Calculated properties

Crystal & Space group & Case & Functional & Remark & Isotropic ⁶⁷Zn hyperfine coupling a [MHz] & Axial ⁶⁷Zn hyperfine coupling b (A∥ = a + 2b) [MHz] \\
\hline
wurtzite ZnO & P63mc & vacancy of O next to a vacancy of O, charge +1, spin 1/2, about C1 symmetry, nucleus: Zn with 3 O at 1.94 to 1.95 Å, with the most spin & hybrid DFT (HSE06) & this charge is never the stable one; the isotropic part lacks core polarization & 101 & 6.49 \\
InGaZnO4 & P2/m & vacancy of O next to a vacancy of Zn, Ga and Zn ordered in rows, charge +1, spin 1/2, on the O site with 2 Ga and 2 Zn at a mean 1.99 Å, about C1 symmetry, nucleus: Zn with 4 O at 1.96 to 2.03 Å, 4.41 Å from the atom with the most spin & PBEsol on HSE06 geometries & the isotropic part lacks core polarization & -4.30 & 1.09 \\